DFT results

DFT-LDA gives the (101) surface of IrO2 in P42/mnm (12.9 Å film) (remark: doubtful: it includes the strain energy of another functional's geometry) a γ_surf of 2.21 J/m2. r²SCAN predicts that the AlInPAs (0 1 0) surface in Cm (4.1 Å film) has a γ_surf of 0.62 J/m2. PET-MAD-S 1.6 (machine-learned potential) gives the Na₂CsH₂F (0 1 0) surface in Immm (11.5 Å film) a γ_surf of 0.29 J/m2. PET-OMat-S (machine-learned potential) gives the (112̄0) surface of CoAl (cobalt aluminide) in P3m1 (6.7 Å film) a γ_surf of 1.63 J/m2. HSE gives the (100) surface of Hf2CN in P4/nmm (9.7 Å film) (remark: doubtful: it includes the strain energy of another functional's geometry) a γ_surf of 3.57 J/m2. HSE predicts that the CaRb₂Cl₂I₂ (1 0 0) surface in I4/mmm (8.0 Å film) has a γ_surf of 0.19 J/m2. mBEEF predicts that the (10-10) surface of MnCuGa in P-62m (20.1 Å film) (remark: doubtful: it includes the strain energy of another functional's geometry) has a γ_surf of 1.26 J/m2. SevenNet-l3i5 (machine-learned potential) predicts that the (11-20) surface of CaAlAsO in P63mc (7.8 Å film) has a γ_surf of 0.64 J/m2. GGA-PBEsol gives the (001) surface of Co2Ni in I41/amd (5.2 Å film) a γ_surf of 2.87 J/m2. r²SCAN predicts that the Na₂K₃I₅ (0 1 0) surface in Immm (10.3 Å film) has a γ_surf of 0.10 J/m2. r²SCAN predicts that the (010) surface of RuB in Immm (12.3 Å film) has a γ_surf of 3.21 J/m2. SevenNet-l3i5 (machine-learned potential) gives the Al₄Ni₃Ru₂Ti (1 1 0) surface in P4mm (6.3 Å film) a γ_surf of 1.81 J/m2.